When TaOs$_3$ in #221 is calculated with r2SCAN, the near-Fermi-level density of states (DOS, window half-width ≈ 0.2 eV) is 0.964 states/eV per atom, the mean Fermi velocity ⟨v$_F$⟩ is 4.989 10⁵ m/s, the intraband plasma frequency ω$_p$ (isotropic average) is 7.826 eV and the mean ρ$_0$ × λ over crystal directions is 5.486 10⁻¹⁶ Ω m².

We ran N12 on RhTeS$_2$ in #12 and found that its near-Fermi-level density of states (DOS, window half-width ≈ 0.2 eV) is 0.306 states/eV per atom, its mean Fermi velocity ⟨v$_F$⟩ is 5.983 10⁵ m/s, its polycrystalline shear modulus in the Voigt-Reuss-Hill approximation is 14.56 GPa, its Young's modulus E in the Hill approximation is 41.60 GPa, its Poisson's ratio ν$_H$ in the Hill approximation is 0.428 and its polycrystalline longitudinal sound velocity is 4.406 km s⁻¹.

We ran TASK on Hf$_4$RhIn in #123 (under biaxial strain of -1.2% in the (001) plane) and found that its near-Fermi-level density of states (DOS, window half-width ≈ 0.2 eV) is 0.496 states/eV per atom.

We ran PBEsol+SOC on ScTiZn in P4/nmm and found that its near-Fermi-level density of states (DOS, window half-width ≈ 0.2 eV) is 0.943 states/eV per atom.

We ran HISS on ScNi$_4$Zn in #216 and found that its near-Fermi-level density of states (DOS, window half-width ≈ 0.2 eV) is 0.366 states/eV per atom.

We ran r2SCAN on In$_2$Ga$_3$P$_2$Bi$_3$ in #160 and found that its near-Fermi-level density of states (DOS, window half-width ≈ 0.2 eV) is 0.086 states/eV per atom.

We ran optPBE-vdW on TiNi$_2$P$_2$ in #139 and found that its near-Fermi-level density of states (DOS, window half-width ≈ 0.2 eV) is 0.452 states/eV per atom.

We ran rev-vdW-DF2 on ScNi$_2$Al in #194 and found that its near-Fermi-level density of states (DOS, window half-width ≈ 0.2 eV) is 0.761 states/eV per atom.

We ran HSE06 on copper monoxide (CuO) in #131 (under biaxial strain of +1.5% in the (100) plane) and found that its near-Fermi-level density of states (DOS, window half-width ≈ 0.2 eV) is 0.371 states/eV per atom, its mean Fermi velocity ⟨v$_F$⟩ is 3.991 10⁵ m/s, its strain energy is 3.823 meV atom⁻¹ and its average of the two in-plane principal stresses (tension taken as positive) is 3.712 GPa.

When LiTl in Pm-3m is calculated with LDA, the near-Fermi-level density of states (DOS, window half-width ≈ 0.2 eV) is 0.313 states/eV per atom and the mean Fermi velocity ⟨v$_F$⟩ is 13.46 10⁵ m/s.

We ran r2SCAN on Zr2TaSiC4 in P3m1 (-1.5% biaxial strain in the (11-20) plane) and found that its near-Fermi-level density of states (DOS, window half-width ≈ 0.2 eV) is 0.378 states/eV per atom, its strain energy is 5.864 meV atom⁻¹ and its average of the two in-plane principal stresses (tension taken as positive) is -4.280 GPa.

When Sr$_2$K$_2$NiO$_2$S$_2$ in #139 (in the unit cell of Sr$_2$K$_2$NiO$_2$Se$_2$) is calculated with r2SCAN, the near-Fermi-level density of states (DOS, window half-width ≈ 0.2 eV) is 0.156 states/eV per atom, the DOS spin polarization near E$_F$ is -75.57 % and the highest spin moment of any atom is 1.660 μB.

When B2 CoAl in Pm-3m (+3.6% shear strain between [110] and [001]) is calculated with r2SCAN, the near-Fermi-level density of states (DOS, window half-width ≈ 0.2 eV) is 0.397 states/eV per atom, the mean Fermi velocity ⟨v$_F$⟩ is 3.122 10⁵ m/s, the strain energy is 7.327 meV atom⁻¹ and the shearing stress (τ) is 5.864 GPa.

When Ti$_3$InC in #65 (in the unit cell of Ti$_3$InN) is calculated with PBEsol, the near-Fermi-level density of states (DOS, window half-width ≈ 0.2 eV) is 0.548 states/eV per atom.

When Sc$_4$Co in #87 is calculated with PBEsol, the near-Fermi-level density of states (DOS, window half-width ≈ 0.2 eV) is 1.211 states/eV per atom, the polycrystalline shear modulus in the Voigt-Reuss-Hill approximation is 25.91 GPa, the Young's modulus E in the Hill approximation is 68.79 GPa, the elastic constant C$_{11}$ is 86.23 GPa, the elastic constant C$_{12}$ is 49.98 GPa and the elastic constant C$_{13}$ is 50.86 GPa.

When TaRu$_2$In in #225 is calculated with PBEsol, the near-Fermi-level density of states (DOS, window half-width ≈ 0.2 eV) is 0.155 states/eV per atom and the mean Fermi velocity ⟨v$_F$⟩ is 2.755 10⁵ m/s.

When HfTiMoPd in F-43m (on the lattice of HfTiMoCu) is calculated with PBEsol, the near-Fermi-level density of states (DOS, window half-width ≈ 0.2 eV) is 0.436 states/eV per atom, the mean Fermi velocity ⟨v$_F$⟩ is 3.971 10⁵ m/s, the intraband plasma frequency ω$_p$ (isotropic average) is 3.672 eV and the mean ρ$_0$ × λ over crystal directions is 16.50 10⁻¹⁶ Ω m².

When Sr$_2$PdCu in #160 is calculated with r2SCAN+D3(BJ), the near-Fermi-level density of states (DOS, window half-width ≈ 0.2 eV) is 0.643 states/eV per atom and the mean Fermi velocity ⟨v$_F$⟩ is 4.924 10⁵ m/s.

We ran HISS on ZrSi2CGe2 in Imm2 (-1.5% biaxial strain in the (100) plane) and found that its near-Fermi-level density of states (DOS, window half-width ≈ 0.2 eV) is 0.181 states/eV per atom and its average of the two in-plane principal stresses (tension taken as positive) is -3.339 GPa.

When Hf$_3$Si$_2$ in #127 (+1% equibiaxial strain in (001), other strain components zero) is calculated with PBEsol, the near-Fermi-level density of states (DOS, window half-width ≈ 0.2 eV) is 0.711 states/eV per atom, the strain energy is 3.972 meV atom⁻¹ and the average of the two in-plane principal stresses (tension taken as positive) is 3.534 GPa.

When Ta2VMo in Fm-3m is calculated with TPSS, the near-Fermi-level density of states (DOS, window half-width ≈ 0.2 eV) is 1.275 states/eV per atom and the mean Fermi velocity ⟨v$_F$⟩ is 4.915 10⁵ m/s.

We ran WC on CuSnBi in #186 (at p = 4 GPa) and found that its near-Fermi-level density of states (DOS, window half-width ≈ 0.2 eV) is 0.431 states/eV per atom.

When GeIn2S2Te2 in R3m is calculated with vdW-DF3-opt2, the near-Fermi-level density of states (DOS, window half-width ≈ 0.2 eV) is 0.290 states/eV per atom.

We ran r2SCAN on RuNiMgGa in #216 and found that its near-Fermi-level density of states (DOS, window half-width ≈ 0.2 eV) is 0.376 states/eV per atom, its mean Fermi velocity ⟨v$_F$⟩ is 5.956 10⁵ m/s, its intraband plasma frequency ω$_p$ (isotropic average) is 5.355 eV and its mean ρ$_0$ × λ over crystal directions is 11.07 10⁻¹⁶ Ω m².

When TiGaSi in #63 is calculated with r2SCAN+SOC, the near-Fermi-level density of states (DOS, window half-width ≈ 0.2 eV) is 0.488 states/eV per atom.

When Ta$_3$Be$_2$ in #127 is calculated with PBEsol, the near-Fermi-level density of states (DOS, window half-width ≈ 0.2 eV) is 0.823 states/eV per atom, the polycrystalline shear modulus in the Voigt-Reuss-Hill approximation is 110.2 GPa, the Young's modulus E in the Hill approximation is 278.5 GPa, the elastic constant C$_{11}$ is 334.1 GPa, the elastic constant C$_{12}$ is 98.24 GPa and the elastic constant C$_{13}$ is 150.5 GPa.

When IrPd3Zn4 in P4/mmm is calculated with r2SCAN-L, the near-Fermi-level density of states (DOS, window half-width ≈ 0.2 eV) is 0.253 states/eV per atom.

We ran LDA on Ta$_2$AlC MAX phase in #194 (under biaxial strain of -2% in the (11-20) plane) and found that its near-Fermi-level density of states (DOS, window half-width ≈ 0.2 eV) is 0.326 states/eV per atom.

When MnPd$_2$ in #12 is calculated with PBEsol+SOC (remark: not the ground state), the near-Fermi-level density of states (DOS, window half-width ≈ 0.2 eV) is 0.521 states/eV per atom, the highest spin moment of any atom is 3.909 μB and the maximum magnitude of the site-projected orbital moment is 0.017 μB. In the lab, MnPd2 (orthorhombic, Pnma) shows an ordered moment of 4 μB (powder, for Mn, sample with 32 at% Mn, neutron diffraction).

When Gd2BiO2 in I4/mmm (+1% uniaxial strain along [001]) is calculated with HSE12, the near-Fermi-level density of states (DOS, window half-width ≈ 0.2 eV) is 0.101 states/eV per atom, the DOS spin polarization near E$_F$ is -1.43 %, the highest spin moment of any atom is 6.942 μB, the strain energy is 0.638 meV atom⁻¹ and the uniaxial stress σ (positive in tension) is 0.997 GPa.

We ran PBEsol on NbIrCoAl in F-43m and found that its near-Fermi-level density of states (DOS, window half-width ≈ 0.2 eV) is 0.325 states/eV per atom, its mean Fermi velocity ⟨v$_F$⟩ is 2.179 10⁵ m/s, its DOS spin polarization near E$_F$ is 75.50 %, its polycrystalline shear modulus in the Voigt-Reuss-Hill approximation is 82.23 GPa, its Young's modulus E in the Hill approximation is 220.2 GPa and its elastic constant C$_{11}$ is 290.9 GPa.

We ran HSE12s on LaRu$_2$GeSi in #107 (in the unit cell of LaCo$_2$GeSi) and found that its near-Fermi-level density of states (DOS, window half-width ≈ 0.2 eV) is 0.479 states/eV per atom.